First-principles data

r2SCAN meta-GGA predicts that B2NP (P-4m2) (+2.4% biaxial strain in the (110) plane) has a lowest zone-center optical phonon frequency (negative if imaginary) of 257.6 cm^-1, a lattice thermal conductivity at 300 K, averaged over x, y and z of 46.10 W m-1 K-1, a κL perpendicular to c at 300 K of 50.70 W m-1 K-1, a lattice thermal conductivity κL along c at 300 K of 36.90 W m-1 K-1 and a direction-averaged lattice contribution to the thermal conductivity at 300 K with every element isotopically pure of 47.89 W m-1 K-1.
SevenNet-l3i5 (machine-learned potential) predicts that InB3N4 (Cm, #8) has a lowest zone-center optical phonon frequency (negative if imaginary) of 132.8 cm^-1.
HSE06 hybrid DFT predicts that PbSiN2 (I-42d, #122) (constrained to the CaSiN2 lattice) has a lowest zone-center optical phonon frequency (negative if imaginary) of -258.4 cm^-1.
r2SCAN meta-GGA predicts that Sc2Se (I4/mmm, #139) has a lowest zone-center optical phonon frequency (negative if imaginary) of 119.2 cm^-1.
GGA-PBEsol gives Li3NbO4 (I4/mmm) (-0.75% biaxial strain in the (110) plane) a lowest zone-center optical phonon frequency (negative if imaginary) of -114.6 cm^-1.
r2SCAN meta-GGA gives BiTeF (P63mc) (-2% biaxial strain in the (0001) plane) a lowest zone-center optical phonon frequency (negative if imaginary) of 10.57 cm^-1, a direction-averaged optical dielectric constant of 8.001 and a long-wavelength refractive index n∞ averaged over polarisation directions of 2.829.
GAM gives HgZnTe2 (I-42d, #122) (at 4.5 gigapascals) a lowest zone-center optical phonon frequency (negative if imaginary) of 23.09 cm^-1.
HISS gives ScNbMoGa (P4mm, #99) ((110) biaxial strain, ε = +1%) a lowest zone-center optical phonon frequency (negative if imaginary) of 69.67 cm^-1.
GGA-PBEsol gives MgSc2SiO6 (R-3, #148) a lowest zone-center optical phonon frequency (negative if imaginary) of 218.8 cm^-1, a direction-averaged optical dielectric constant of 4.262, a long-wavelength refractive index n∞ averaged over polarisation directions of 2.065 and a birefringence n∥ − n⊥ relative to the optic axis of -0.091.
r2SCAN meta-GGA predicts that InB4NAs4 (R3m, #160) (+2.4% (10-10) biaxial strain, out-of-plane dimension fixed) has a lowest zone-center optical phonon frequency (negative if imaginary) of 67.50 cm^-1.
GGA-PBEsol predicts that LaRhGe (P4/nmm) has a lowest zone-center optical phonon frequency (negative if imaginary) of 91.43 cm^-1, a phonon-induced electrical resistivity parallel to the basal plane at 300 K of 59.15 μΩ cm, a c-axis ρe-ph at 300 K of 56.23 μΩ cm, an electron-phonon coupling strength λ of 0.316 and an electron mean free path λ (300 K) of 6.193 nm.
r2SCAN meta-GGA gives Ba4Pb2BiAsSb2 (Pm, #6) (constrained to the Ba4Hg2BiAsSb2 lattice) a lowest zone-center optical phonon frequency (negative if imaginary) of 27.57 cm^-1.
GGA-PBEsol gives V5Ni (P2/m, #10) (remark: doubtful: it relaxed to a cell whose proportions differ from the given one's by over 8%) a lowest zone-center optical phonon frequency (negative if imaginary) of 144.9 cm^-1.
DFT-LDA predicts that HgMgSe2 (Pmc21, #26) has a lowest zone-center optical phonon frequency (negative if imaginary) of 20.17 cm^-1.
GGA-PBEsol gives AgMgBO3 (P-1, #2) a lowest zone-center optical phonon frequency (negative if imaginary) of 73.71 cm^-1, a direction-averaged optical dielectric constant of 3.967 and a long-wavelength refractive index n∞ averaged over polarisation directions of 1.992.
r2SCAN meta-GGA predicts that Pb2Sb2O4BrCl (Amm2, #38) (uniaxial strain ∥ [001]: -0.8%) has a lowest zone-center optical phonon frequency (negative if imaginary) of 56.72 cm^-1, a direction-averaged optical dielectric constant of 5.398 and a long-wavelength refractive index n∞ averaged over polarisation directions of 2.323.
When MgS (Fm-3m) at ambient pressure is measured, the refractive index is 2.271 (at 589 nm, 298 K). When MgS (rock-salt, Fm-3m) at ambient pressure is measured, the electronic permittivity is 5.11. r2SCAN meta-GGA predicts that MgS (P63mc) (at 10 GPa) has a lowest zone-center optical phonon frequency (negative if imaginary) of 17.56 cm^-1, a direction-averaged optical dielectric constant of 3.835, a long-wavelength refractive index n∞ averaged over polarisation directions of 1.958 and a birefringence n∥ − n⊥ relative to the optic axis of 0.003.
r²SCAN+D3(BJ) gives TiSn3S3Se5 (P3m1, #156) (uniaxial strain ∥ [1-100]: +1.6%, transverse dimensions constant) a lowest zone-center optical phonon frequency (negative if imaginary) of 15.09 cm^-1.
r²SCAN+D3(BJ) gives Mg6TiO8 (Fm-3m, #225) a lowest zone-center optical phonon frequency (negative if imaginary) of 201.1 cm^-1, a direction-averaged optical dielectric constant of 3.305, a long-wavelength refractive index n∞ averaged over polarisation directions of 1.818 and a birefringence n∥ − n⊥ relative to the optic axis of 0.000.
r2SCAN meta-GGA predicts that Hf2PdSb3 (P-4m2, #115) has a lowest zone-center optical phonon frequency (negative if imaginary) of 52.97 cm^-1.
r2SCAN meta-GGA predicts that Cd2STe (Pmn21, #31) has a lowest zone-center optical phonon frequency (negative if imaginary) of 33.29 cm^-1.
HISS predicts that Ni2TaAl3 (Cmmm, #65) has a lowest zone-center optical phonon frequency (negative if imaginary) of 112.2 cm^-1.
GGA-PBEsol predicts that InAl3P2SbAs (Amm2) (at 6 GPa) has a lowest zone-center optical phonon frequency (negative if imaginary) of -33.66 cm^-1.
HSE06 hybrid DFT gives Ca3Al2As4 (C2/c) (+2.4% biaxial strain in the (010) plane, other dimensions held) a lowest zone-center optical phonon frequency (negative if imaginary) of 51.46 cm^-1.
SevenNet-0 (machine-learned potential) predicts that MgSnP2O8 (C2/m, #12) has a lowest zone-center optical phonon frequency (negative if imaginary) of 120.6 cm^-1.
r2SCAN meta-GGA gives RbAlPH (P63mc, #186) ((0001) biaxial strain, ε = +1.5%) a lowest zone-center optical phonon frequency (negative if imaginary) of 63.03 cm^-1.
GGA-PBEsol gives LaInN (P4/nmm) a lowest zone-center optical phonon frequency (negative if imaginary) of 27.46 cm^-1.
r²SCAN+D3(BJ) gives HfTi3S3Se5 (P3m1, #156) a lowest zone-center optical phonon frequency (negative if imaginary) of 17.98 cm^-1.
r2SCAN meta-GGA gives Zr3PdPt2Zn3In3 (Imm2, #44) a lowest zone-center optical phonon frequency (negative if imaginary) of 34.87 cm^-1.
GGA-PBEsol predicts that Cd4Zn3S6Se (R3m, #160) ((0001) biaxial strain, ε = -0.5%) has a lowest zone-center optical phonon frequency (negative if imaginary) of 24.35 cm^-1.
GGA-PBEsol predicts that ZrTe2 (Fd-3m) (on the lattice of TiTe2) has a lowest zone-center optical phonon frequency (negative if imaginary) of 63.65 cm^-1.
GGA-PBEsol predicts that SnSi5C6 (P3m1, #156) has a lowest zone-center optical phonon frequency (negative if imaginary) of 93.19 cm^-1, a direction-averaged optical dielectric constant of 7.628, a lattice thermal conductivity at 300 K, averaged over x, y and z of 146.2 W m-1 K-1, a κL perpendicular to c at 300 K of 192.0 W m-1 K-1, a direction-averaged lattice contribution to the thermal conductivity at 300 K with every element isotopically pure of 180.8 W m-1 K-1 and a long-wavelength refractive index n∞ averaged over polarisation directions of 2.762.